First-principles data

| Formula | Space group | System | Functional | Result |
|---|---|---|---|---|
| AgCu2SbTe4 | No. 121 | - | PBEsol | D(E) averaged from about 0.2 eV below to about 0.2 eV above E_F 0.277 states/eV per atom; modulus of rigidity (Hill average) 16.78 GPa; modulus of elasticity (Hill average) 45.60 GPa; single-crystal elastic constant C11 67.91 GPa; single-crystal elastic constant C12 48.35 GPa; single-crystal elastic constant C13 46.21 GPa |
| AuAg3 | I4/mmm | - | PBEsol+SOC | D(E) averaged from about 0.2 eV below to about 0.2 eV above E_F 0.276 states/eV per atom; Fermi velocity averaged over the Fermi surface 12.36 10⁵ m/s |
| LaScGa2 | P4/mmm | +0.5% uniaxial strain along [001] | PBEsol | D(E) averaged from about 0.2 eV below to about 0.2 eV above E_F 0.597 states/eV per atom; Fermi velocity averaged over the Fermi surface 3.725 10⁵ m/s; energy relative to the unstrained structure 0.129 meV per atom; uniaxial stress σ (positive in tension) 0.412 GPa |
| ZrTiRh | No. 129 | - | PBEsol | D(E) averaged from about 0.2 eV below to about 0.2 eV above E_F 0.707 states/eV per atom; modulus of rigidity (Hill average) 60.96 GPa; modulus of elasticity (Hill average) 162.1 GPa; single-crystal elastic constant C11 235.3 GPa; single-crystal elastic constant C12 116.8 GPa; single-crystal elastic constant C13 132.2 GPa |
| Ba2TaO4 | No. 139 | at 6 gigapascals | PBEsol | D(E) averaged from about 0.2 eV below to about 0.2 eV above E_F 0.278 states/eV per atom |
| MoPd2 | No. 71 | - | r2SCAN | D(E) averaged from about 0.2 eV below to about 0.2 eV above E_F 0.651 states/eV per atom; Fermi velocity averaged over the Fermi surface 4.785 10⁵ m/s |
| ordered CdS0.5Se0.25Te0.25 | No. 12 | - | HSE06 | D(E) averaged from about 0.2 eV below to about 0.2 eV above E_F 0.071 states/eV per atom |
| BaMg2Ge2 | No. 139 | in the unit cell of BaMg2Au2 | r2SCAN+SOC | D(E) averaged from about 0.2 eV below to about 0.2 eV above E_F 0.505 states/eV per atom |
| TaZnGa2 | No. 123 | - | PBEsol | D(E) averaged from about 0.2 eV below to about 0.2 eV above E_F 0.488 states/eV per atom; Fermi velocity averaged over the Fermi surface 6.358 10⁵ m/s; modulus of rigidity (Hill average) 51.35 GPa; modulus of elasticity (Hill average) 137.2 GPa; single-crystal elastic constant C11 172.8 GPa; single-crystal elastic constant C12 128.1 GPa |
| CaRhSi | P4/nmm | - | HSE06 | D(E) averaged from about 0.2 eV below to about 0.2 eV above E_F 0.398 states/eV per atom; modulus of rigidity (Hill average) 50.72 GPa; modulus of elasticity (Hill average) 122.0 GPa; single-crystal elastic constant C11 185.7 GPa; single-crystal elastic constant C12 66.83 GPa; single-crystal elastic constant C13 45.45 GPa |
| NbNiSi | No. 139 | - | HSEsol+SOC | D(E) averaged from about 0.2 eV below to about 0.2 eV above E_F 0.365 states/eV per atom |
| LaAg3Ga | No. 107 | - | PBEsol | D(E) averaged from about 0.2 eV below to about 0.2 eV above E_F 0.655 states/eV per atom; modulus of rigidity (Hill average) 14.25 GPa; modulus of elasticity (Hill average) 40.40 GPa; single-crystal elastic constant C11 82.65 GPa; single-crystal elastic constant C12 75.80 GPa; single-crystal elastic constant C13 82.57 GPa |
| TiMoSSe3 | No. 156 | - | vdW-DF3-opt2 | D(E) averaged from about 0.2 eV below to about 0.2 eV above E_F 0.325 states/eV per atom |
| Hf2NbAlC4 | No. 47 | in the unit cell of Hf2ZrAlC4 | r2SCAN | D(E) averaged from about 0.2 eV below to about 0.2 eV above E_F 0.130 states/eV per atom |
| MgTaIr2 | No. 225 | - | LDA | D(E) averaged from about 0.2 eV below to about 0.2 eV above E_F 0.899 states/eV per atom; Fermi velocity averaged over the Fermi surface 3.192 10⁵ m/s |
| Cd4Bi | No. 164 | - | optB86b-vdW | D(E) averaged from about 0.2 eV below to about 0.2 eV above E_F 0.393 states/eV per atom |